Within r2SCAN+rVV10, monoclinic AgBiO2 (P21/m) (at T = 600 K) is found to have a frequency below which phonons contribute 50% of κL in 100 nm grains of 43 cm-1 and a frequency below which phonons contribute 90% of κL in 100 nm grains of 265 cm-1.